DFT results

r2SCAN+D3(BJ) predicts that Hf$_{2}$GeN$_{4}$ in I$\bar{4}$2d (remark: doubtful: the cell and its end members may not have kept one structure) has a mixing enthalpy with respect to I$\bar{4}$3d Hf$_{3}$N$_{4}$ and I$\bar{4}$3d Ge$_{3}$N$_{4}$ of 51.64 meV/atom.